First-principles data

Compound  Space group  Method  Result
FeO(OH)  Cmc21  r²SCAN+U+rVV10  layer thickness between outermost nuclei 5.56 Å; layer spacing in the crystal 6.19 Å; shortest contact between layers 1.62 Å
Ni2IrTe6  P-31m, no. 162  r²SCAN+rVV10  layer thickness between outermost nuclei 2.80 Å; layer strain when freed -3.5 %; layer spacing in the crystal 5.33 Å; shortest contact between layers 3.48 Å
BaGeF4  P4/nmm  r²SCAN+rVV10  layer thickness between outermost nuclei 7.92 Å; layer strain when freed -0.2 %; layer spacing in the crystal 10.30 Å; shortest contact between layers 3.37 Å
NaAgCl4  P21/c, no. 14  r²SCAN+rVV10  layer thickness between outermost nuclei 3.02 Å; layer spacing in the crystal 5.41 Å; shortest contact between layers 3.41 Å
SnGeTe3  P-31m, no. 162  r²SCAN+rVV10  layer thickness between outermost nuclei 3.99 Å; layer strain when freed -0.4 %; layer spacing in the crystal 7.17 Å; shortest contact between layers 3.88 Å
InAlSe3  Cmc21, no. 36  r²SCAN+rVV10  layer thickness between outermost nuclei 7.56 Å; layer spacing in the crystal 10.16 Å; shortest contact between layers 3.91 Å
Sr2Pd  C2/m, no. 12  r²SCAN+rVV10  layer thickness between outermost nuclei 3.54 Å; layer spacing in the crystal 6.96 Å; shortest contact between layers 4.31 Å
CaLaNi2  R3m  r²SCAN+rVV10  layer thickness between outermost nuclei 3.58 Å; layer strain when freed 0.8 %; layer spacing in the crystal 7.28 Å; shortest contact between layers 4.26 Å